1. porous methylated silica glass (SiCOH) containing two CH3 groups per three Si (modeled by Si27C18O45H54), reaction Si-O + CH3OH → Si-OCH3 + H-O of one molecule with one Si-O bond, single site chosen for a low-energy transition state: bond length 1.64 Å, Si under attack with 3 O and 1 C neighbors, departing O with 2 Si neighbors and a bond angle of 128°: r2SCAN+rVV10 (remark: this method missed its lab check on reaction energies; the glass is a bond-switching model) ΔrG at 25 °C and gas partial pressures of 1 bar each 0.18 eV, ΔrG at 400 °C and gas partial pressures of 1 bar each 0.80 eV, ΔrG at 900 °C and gas partial pressures of 1 bar each 1.57 eV